Calculated properties

Compound	System	Theory	Remark	Vacuum level step across the film (positive-polarization side minus negative-polarization side) [eV]
unsupported 6-cation-layer (011) slab cleaved from ferroelectric o-HfO2 (Pca21)	polar axis c, bare	r2SCAN+rVV10	not checked against measurements; it may have no barrier to the lower form; only metastable	-1.31
unsupported 8-cation-layer (111) slab cleaved from ferroelectric o-Hf0.5Zr0.5O2 (Pca21)	polar axis c, Hf and Zr in alternate planes, with 4 H2O taken up on each face per 45 Å² cell	r2SCAN on r2SCAN+rVV10 geometries	not checked against measurements; some molecules are loosely bound and turn easily; sensitive to the arrangement of H	-4.34